DFT results

orthorhombic In2PtLa5 (Pbam) by r²SCAN → density of states at the Fermi level with spin-orbit coupling 1.00 per eV per atom
monoclinic Rh2Sr2Sb (C2/c) by r²SCAN → density of states at the Fermi level with spin-orbit coupling 0.20 per eV per atom
tetragonal RuReV4 (P4/mmm) by r²SCAN → density of states at the Fermi level with spin-orbit coupling 0.55 per eV per atom
orthorhombic Au2Pd2Ca3Ge4 (Immm) by r²SCAN → density of states at the Fermi level with spin-orbit coupling 0.47 per eV per atom
rhombohedral PdCo2NiTe6 (R3) by r²SCAN → density of states at the Fermi level with spin-orbit coupling 0.50 per eV per atom
orthorhombic CuPtCa3 (Pmmn) by r²SCAN → density of states at the Fermi level with spin-orbit coupling 0.50 per eV per atom, cohesive energy including spin-orbit coupling 3.52 eV atom⁻¹
orthorhombic Ni2Hf3Ge3 (Cmcm) by r²SCAN → density of states at the Fermi level with spin-orbit coupling 0.44 per eV per atom
monoclinic AlY4At5 (C2/m) by r²SCAN+rVV10 → density of states at the Fermi level with spin-orbit coupling 0.41 per eV per atom